Simulation summary

When Ti on Hf's site in monoclinic HfO2 (space group P21/c) (charge -2, spin 1, about C1 symmetry, nucleus: Hf with 7 O at 1.97 to 2.29 Å, 3.92 Å from the atom with the most spin) is calculated with DFT-HSE06 (remark: hardly checked against measurements for such a metal; the isotropic part lacks core polarization), the ¹⁷⁷Hf HFC principal value A_ii (lowest in magnitude) is 1.83 MHz, the ¹⁷⁷Hf principal hyperfine coupling constant (middle by magnitude) is 2.19 MHz and the ¹⁷⁷Hf A-tensor eigenvalue of largest magnitude is 2.34 MHz.